{"compound": "Co2Cu3Pt4", "space_group": "No. 12", "method": "EAM (force field)", "Debye characteristic temperature from elastic data [K]": 263.9}
{"compound": "ZrPtGe", "space_group": "P63mc", "method": "optPBE-vdW", "remark": "doubtful: it includes the strain energy of another functional's geometry", "formation enthalpy [eV/atom]": -0.9}
{"compound": "CSnY2", "space_group": "No. 166", "system": "(11-20) surface plane, 7.2 Å film", "method": "DFT-r2SCAN", "calculated band gap [eV]": 0.0}
{"compound": "H2N2TiZr", "space_group": "No. 99", "method": "RPA@r²SCAN", "mixing energy relative to ZrNH and TiNH in the P4/nmm structure [meV per atom]": 30.26}